Crystal & Method & Remark & Result \\
\hline
a single Os adatom on bare NiSi(010), in the setting Pnma, whose b is the shortest axis & rev-vdW-DF2 & the same calculation in r2SCAN+rVV10 missed its lab check on barriers; probably depends on the cell's size; the thin slab distorts; the surface is metastable, as it has a lower form & hopping diffusion barrier in the second easiest direction 2.363 eV \\
individual P atom on the (10$\bar{1}$0) surface of Ru & r2SCAN+rVV10 & this method missed its lab check on barriers; the program warned about an electronic state; the slab's magnetism may be an artefact & hopping diffusion barrier in the second easiest direction 1.246 eV \\
individual Ir atom on the (110) surface of Ag & RPBE & the same calculation in r2SCAN+rVV10 missed its lab check on barriers; the adatom is metastable, as it's lower once it enters or rearranges the surface; functionals disagree on its spin & hopping diffusion barrier in the second easiest direction 1.696 eV; barrier for exchange with a surface atom 0.172 eV \\
individual Pt atom on the (110) surface of Al & RPBE & the same calculation in r2SCAN+rVV10 missed its lab check on barriers; the adatom is metastable, as it's lower once it enters or rearranges the surface & hopping diffusion barrier in the second easiest direction 1.504 eV; barrier for exchange with a surface atom 0.532 eV \\